{"compound": "Mg4Zr5Zn", "space_group": "P4mm", "method": "r2SCAN", "enthalpy of formation [eV atom⁻¹]": -0.07}
{"compound": "tetragonal LiBePO₄", "space_group": "I-4", "method": "G0W0 with the Bethe-Salpeter equation (from r²SCAN)", "remark": "estimated for the indirect exciton, with the direct one at 9.49 eV", "calculated E_g^opt (G0W0+BSE) [eV]": 8.93}
{"compound": "trigonal BiSI", "space_group": "P3m1", "method": "r²SCAN+D4", "ρ [g/cm3]": 6.14, "energy above the convex hull of competing phases [meV atom⁻¹]": 41, "measured": "BiSI (paraelectric phase I, Pnma): density = 6.6 g/cm³"}
{"compound": "hexagonal YHBr₂", "space_group": "P6₃/mmc", "method": "diffusion Monte Carlo on cohesion (with LDA's fixed nodes)", "DMC atomization energy per atom [eV atom⁻¹]": 4.16}